Within TASK, near-interface V_Al, Si₃N₄ on the polar faces of Al₀.₂₅Ga₀.₇₅N (IF 1, metal-face (0001) Al₀.₂₅Ga₀.₇₅N against Si₃N₄, depth 5.8 Å in Al₀.₂₅Ga₀.₇₅N, NN: 4 N) (remark: one site in one model; the defect moves or rebonds away from this site; the same calculation in HSE06 missed its lab check) is found to have a transition level above valence band of Al0.25Ga0.75N (+3/0) of 0.32 eV.
An ordered monolayer of the thiol C18H38S (R-SH → RS* + H*, R = octadecyl, H* on a surface anion) on pristine (0001) face of the α polymorph of Al₂O₃ (molecules packed at 2.56 per nm², 1 to a cell) was studied in rev-vdW-DF2 (remark: this kind of calculation missed its lab check), where its monolayer thickness (from the uncoated surface's top atom to the molecules', not counting H) equals 12.6 Å.